Computed values

When the reaction [C2H3O2]* + MoO2Cl2 → Cl* + [C2H3O2]MoO2Cl* at a full inhibitor layer of acetic acid (bound by AcOH → C2H3O2* + ½ H2; 7.6 per nm²) on pristine Ru(0001) (surface cell area 1.57 nm²) is calculated with rev-vdW-DF2//r²SCAN+rVV10 (remark: not checked against measurements; a lower path may exist; an unconfirmed saddle), the energy of the transition state with respect to the separated reactants is 1.12 eV.